Calculated properties

pristine monoclinic HfO<sub>2</sub>(001), surface Hf atom (bonded to 6 O; 0.9 Å below the adsorbate-free surface's top heavy atom) beside reacted SiHMe3 (split into C3H9Si (on Hf and O) and H (on Hf)), coverage 0.95 per nm² | r²SCAN ΔSCF on r²SCAN+rVV10 geometries (remark: its lab check passed, but had no case like this; the surface is metastable, as it has a lower form; its calibration, in a metal, may not carry over; other products may be lower; less sure for a transition metal in a compound) | Hf 4f7/2 BE (vs. E<sub>vac</sub> of the adsorbate-free surface, one-point calibration to experiment) 22.07 eV